First-principles data

Ge-substituted ZrO₂ with the tetragonal P42/nmc structure and an Ge cation fraction of 6.25%, polar-phase (001) in-plane lattice, ε_∥ = +2%, this phase in its lowest-energy epitaxial orientation, single quasirandom Zr₃₀Ge₂O₆₄ supercell | r2SCAN+rVV10 (remark: the tetragonal cell is distorted, and is tetragonal only on average) | mean Born effective charge of Ge 3.99 e | mean Born effective charge of Zr 5.29 e | mean Born effective charge of O -2.60 e
polar orthorhombic (Pca21) Hf₀.₅Zr₀.₅O₂ with Ge on 3.12% of the cation sites, zero stress, one Zr₁₆Hf₁₅GeO₆₄ special quasirandom structure (SQS) | r2SCAN+rVV10 | mean Born effective charge of Ge 4.42 e | mean Born effective charge of Hf 5.25 e | mean Born effective charge of Zr 5.32 e | mean Born effective charge of O -2.63 e
Pca2_1 ZrO₂:Ge with 6.25% Ge on the cation sublattice and 3.12% uncompensated O vacancies on the O sublattice, zero stress, one Zr₃₀Ge₂O₆₂ special quasirandom structure (SQS) | r2SCAN+rVV10 | mean Born effective charge of Ge 2.86 e | mean Born effective charge of Zr 5.38 e | mean Born effective charge of O -2.69 e
Ge-substituted ZrO₂ with the tetragonal P42/nmc structure and an Ge cation fraction of 6.25%, zero stress, one Zr₃₀Ge₂O₆₄ special quasirandom structure (SQS) | r2SCAN+rVV10 | mean Born effective charge of Ge 3.90 e | mean Born effective charge of Zr 5.43 e | mean Born effective charge of O -2.67 e
Ge-substituted ZrO₂ with the tetragonal P42/nmc structure and an Ge cation fraction of 18.8%, zero stress, one Zr₂₆Ge₆O₆₄ special quasirandom structure (SQS) | r2SCAN+rVV10 | mean Born effective charge of Ge 4.15 e | mean Born effective charge of Zr 5.37 e | mean Born effective charge of O -2.57 e
Ge-substituted Hf₀.₅Zr₀.₅O₂ with the tetragonal P42/nmc structure and an Ge cation fraction of 6.25%, polar-phase (111) in-plane lattice, ε_∥ = +3%, this phase in its lowest-energy epitaxial orientation, single quasirandom Hf₁₅Zr₁₅Ge₂O₆₄ supercell | r2SCAN+rVV10 (remark: the tetragonal cell is distorted, and is tetragonal only on average) | mean Born effective charge of Ge 3.91 e | mean Born effective charge of Hf 5.22 e | mean Born effective charge of Zr 5.31 e | mean Born effective charge of O -2.59 e
tetragonal (P42/nmc) Hf₀.₅Zr₀.₅O₂ doped with Ge on 3.12% of the cation sites, plus uncompensated vacancies on 3.12% of the O sites, zero stress, one Zr₁₆Hf₁₅GeO₆₂ special quasirandom structure (SQS) | r2SCAN+rVV10 | mean Born effective charge of Ge 1.32 e | mean Born effective charge of Hf 5.34 e | mean Born effective charge of Zr 5.45 e | mean Born effective charge of O -2.72 e
P21/c-phase Hf₀.₅Zr₀.₅O₂ doped with germanium (6.25% of cations) and containing uncompensated oxygen vacancies (1.56% of oxygen sites), zero stress, one Hf₁₅Zr₁₅Ge₂O₆₃ special quasirandom structure (SQS) | r2SCAN+rVV10 | mean Born effective charge of Ge 3.62 e | mean Born effective charge of Hf 5.16 e | mean Born effective charge of Zr 5.26 e | mean Born effective charge of O -2.60 e